1. reaction Mo(CH2CHCH2)4(g) + (CH3)3CNH2(g) → Mo(s) + 14/3 CH3CHCH2(g) + CH3CN(g): optB88-vdW//rev-vdW-DF2 (remark: this method missed its lab check, putting depositions too far uphill) reaction energy without zero-point or thermal corrections 0.53 eV, reaction free energy at 200 °C with each gas at 1 bar -3.28 eV, reaction free energy at 300 °C with each gas at 1 bar -4.02 eV, reaction free energy at 400 °C with each gas at 1 bar -4.74 eV
2. reaction Ru(Me-amd)2(CO)2(g) → Ru(s) + 2 C2H4(g) + 4 HCN(g) + 2 CO(g) + 3 H2(g), Me-amd: N,N'-dimethylacetamidinate: optB88-vdW//rev-vdW-DF2 (remark: this method missed its lab check, putting depositions too far uphill) reaction energy without zero-point or thermal corrections 9.60 eV, reaction free energy at 200 °C with each gas at 1 bar 1.50 eV, reaction free energy at 300 °C with each gas at 1 bar 0.08 eV, reaction free energy at 400 °C with each gas at 1 bar -1.35 eV